DFT results

Task: estimate the LDA result for AuCuSn2 (Pnnm) (uniaxial [010] strain of +2%).
Answer: DOS within ~0.2 eV of E_F 0.330 states/eV per atom

Q: What does LDA give for rock-salt InP (Fm-3m)?
A: The DOS within ~0.2 eV of E_F is 0.515 states/eV per atom, the ⟨v_F⟩ is 7.884 10⁵ m/s, the shear modulus (VRH average) is 39.56 GPa, the isotropic Young's modulus in the Voigt–Reuss–Hill (VRH) scheme is 103.3 GPa, the relative energy vs. the sphalerite-type polymorph is 175.8 meV atom⁻¹ and the Hill-averaged Poisson ratio is 0.306.
When InP (F-43m) is measured, the shear modulus is 33 GPa and the Young's modulus is 89 GPa. When InP (zincblende, F-43m) is measured, the Poisson's ratio is 0.369 (300 K, stress and strain within {111} plane; derived from measured elastic constants, ultrasonic wave velocity).

Q: What does r2SCAN give for a sheet of GaSbSe3 (remark: doubtful)?
A: The DOS within ~0.2 eV of E_F is 0.214 states/eV per atom.

Q: What does r2SCAN give for B1 GaP?
A: The DOS within ~0.2 eV of E_F is 0.519 states/eV per atom, the ⟨v_F⟩ is 8.010 10⁵ m/s and the relative energy vs. the sphalerite-type polymorph is 471.4 meV atom⁻¹.

Q: What does PBE give for Mn3Fe3Sn2 (P-6m2) (-1.5% biaxial strain in the (0001) plane)?
A: The DOS within ~0.2 eV of E_F is 0.905 states/eV per atom, the DOS spin polarization near E_F is 11.12 %, the highest spin moment of any atom is 2.017 Bohr magnetons, the total energy per atom referenced to zero strain is 5.333 meV atom⁻¹ and the average in-plane stress (tensile positive) is -4.304 GPa.

Q: What does r2SCAN give for NaSrHg2 (Fm-3m)?
A: The DOS within ~0.2 eV of E_F is 0.825 states/eV per atom and the ⟨v_F⟩ is 5.833 10⁵ m/s.

Q: What does PBE give for RuNiAl3 (I4mm) (at 5 GPa)?
A: The DOS within ~0.2 eV of E_F is 0.316 states/eV per atom.

Task: estimate the r2SCAN result for δ-TiCu (P4/mmm).
Answer: DOS within ~0.2 eV of E_F 1.256 states/eV per atom and ⟨v_F⟩ 3.769 10⁵ m/s